First-principles data

r2SCAN meta-GGA run on amorphous In-Ga-Zn-O (In:Ga:Zn = 1:1:2), O atom (neighbours Zn at 1.90 Å (which has 2 O), Ga at 1.97 Å (5 O), Zn at 2.07 Å (3 O), Zn at 2.16 Å (5 O); 2.45 Å from the defect) at an O vacancy holding one H (charge 0; as H on metal; the missing O was bonded to 1 Ga and 3 Zn; nearest metals Zn at 1.8 Å, Ga at 1.8 Å, Zn at 2.9 Å, Zn at 3.4 Å and Zn at 3.4 Å) (remark: not checked against measurements; a learned potential made the glass; this form is never the stable one in HSE06) finished: isotropic component of the ¹⁷O hyperfine tensor = -35.8 MHz, principal value of A(¹⁷O) with the smallest magnitude = -26.5 MHz, intermediate-magnitude principal value of the ¹⁷O hyperfine tensor = -26.7 MHz, ¹⁷O hyperfine tensor eigenvalue of greatest magnitude = -54.2 MHz
a mean-field microkinetic model on rev-vdW-DF2 (worse than guessing on published processes) run on Mo growth on Mo(321) by thermal ALD, half-cycle A: MoCl₄, half-cycle B: SiH₄, doses: 10 Pa for 2 s then 100 Pa for 10 s, with 5 s purges (remark: this model missed its lab check; every site acts as a step edge in the model; some by-products' volatility is assumed; the precursor may go on decomposing, so the real window may end far lower; the film may be impure; by-products leave only because the model's crowding weakens their binding) finished: lower limit of the ALD temperature window (scanned from 50 to 400 °C) = 300 °C, upper temperature limit of the ALD window (scanned from 50 to 400 °C) = 400 °C
LAK on r2SCAN geometries run on amorphous InGaZnO4 of low density (5.24 g/cm³), O atom (bonded to 2 In and 2 Zn at 1.88 to 2.27 Å), defect-free, quenched sample 5 (remark: such values missed their lab check; a learned potential made the glass) finished: ¹⁷O quadrupole coupling C_Q (eQV_zz/h) = -0.63 MHz
DFT (PBEsol) run on Ag lattice-matched in-plane to an Rh(111) substrate (remark: the same calculation in r2SCAN+rVV10 missed its lab check on wetting) finished: energy change per atom on transferring metal from its unstrained bulk to monolayer 1 (negative when it wets) = -0.21 eV, ΔEf (ML 2) per atom vs. unstrained bulk metal = 0.09 eV, ΔEf (ML 3) per atom vs. unstrained bulk metal = 0.13 eV, first-monolayer wetting energy per unit area relative to the bulk metal (negative = wetting) = -0.54 J/m^2, binding energy per atom of the first monolayer relative to free atoms (positive = bound) = 3.30 eV, overlayer-to-subsurface energy difference per atom, E_sub − E_surf, for the first ML capped by one substrate layer = 0.78 eV
rev-vdW-DF2//r2SCAN+rVV10 run on bare Cu(111), inhibitor layer of N,N-dimethylaniline (bound by PhNMe2 → C8H10N* + ½ H2), 1.48 nm² cell (remark: r2SCAN+rVV10 missed its lab check on layers' densities and losses; the full layer is unfavourable at 200 °C and 100 Pa; this layer may not form) finished: saturation coverage, until sites run out or further molecules gain over 0.5 eV less than the first = 2.7 molecules per nm²
r2SCAN-D4//ωB97X-D3(BJ) run on gas-phase dissociative ionization e⁻ + NC4H8 → C4H7N⁺ (SMILES C1=NCCC1) + H + 2 e⁻, parent molecule: the neutral radical of the pyrrolidino ligand (remark: not checked against measurements) finished: thermochemical reaction threshold ΔE(0 K) = 10.36 eV
r2SCAN+rVV10 run on a 5-atom Cu cluster on Ru(0001), lowest form found, unreacted with the surface (remark: this method missed its lab check) finished: energy per atom above the bulk-metal reference = 0.20 eV, E_bind per atom, free-atom reference (positive = stable) = 3.94 eV, energy to split into supported clusters of 3 and 2 atoms = 0.64 eV
ωB97X-D3(BJ) run on gaseous SiCl3(OH)⁻, doublet, anion of: trichloro(hydroxy)silane finished: maximum Hirshfeld spin population ρs(Cl) = 0.18, Hirshfeld spin on the coordinated OH group = 0.03